Compound, Case, Method, Remark, Result
amorphous SiO2 with 4.1 OH per nm², "band of the torsion of OH bonded to Si (mixed with the C-C stretch of CH3 bonded to C; the higher in wavenumber of 2 such; one mode per cell) at the reacting site after the step O-H* + Hf(NEtMe)4 → O-Hf(NEtMe)3* + HNEtMe, 1.5 nm² cell", r²SCAN+rVV10, "such values missed their lab check in r2SCAN+rVV10; one small patch, and a learned potential made the glass; the product may have lower forms", harm. freq. 1037 cm⁻¹
clean Si(111)-2×2 with adatoms, "band of the antisymmetric deformation of CH3 bonded to Si (2 modes per cell) at the reacting site after the step SiH3CH3(g) → SiH2CH3* + H* (at an adatom and the nearest rest atom (bare Si and bare Si)), computational cell 1.5 nm² in area", rev-vdW-DF2, the product may have lower forms, intensity-weighted harmonic frequency ΣI_iω_i/ΣI_i 1399 cm⁻¹